Simulation summary

Calculations on Sr2HfRuO6 in P4/mbm with DFT (LDA) yield a DOS near E_F (about ±0.4 eV) of 0.360 states/eV per atom and an energy difference ΔE with respect to the I4/m ordered configuration of 2.666 meV/atom.
With DFT-PBE, we obtain for Pt2Ge in Pnma, no. 62 (on the lattice of Ni2Ge) a DOS near E_F (about ±0.4 eV) of 0.311 states/eV per atom.
With DFT (LDA), we obtain for WMo3N4 in P3m1, no. 156 (+1.6% biaxial strain in the (0001) plane) a DOS near E_F (about ±0.4 eV) of 0.395 states/eV per atom, an E(ε) − E(0) of 11.29 meV/atom and an average in-plane stress (tensile positive) of 11.46 GPa.
With DFT (r2SCAN), we obtain for Sr3FeN3 in P63/m (remark: not the ground state) a DOS near E_F (about ±0.4 eV) of 0.235 states/eV per atom, a spin polarisation near the Fermi level of 29.77 % and a max. atomic spin moment m_s of 1.753 μB.
Calculations on SnTe2 in Fd-3m, no. 227 with DFT-PBEsol yield a DOS near E_F (about ±0.4 eV) of 0.640 states/eV per atom.
With DFT-PBEsol, we obtain for YFe3GaBi in P-6m2 a DOS near E_F (about ±0.4 eV) of 0.659 states/eV per atom and a max. atomic spin moment m_s of 2.061 μB.
Calculations on CrSe2 in Pa-3, no. 205 with LDA (VWN) yield a DOS near E_F (about ±0.4 eV) of 0.418 states/eV per atom, a spin polarisation near the Fermi level of -30.54 % and a max. atomic spin moment m_s of 2.281 μB.
With DFT-PBEsol, we obtain for SnSi3 in P3m1, no. 156 (+4.5% shear strain between [11-20] and [0001]) a DOS near E_F (about ±0.4 eV) of 0.185 states/eV per atom, an E(ε) − E(0) of 4.877 meV/atom and a τ of 1.480 GPa.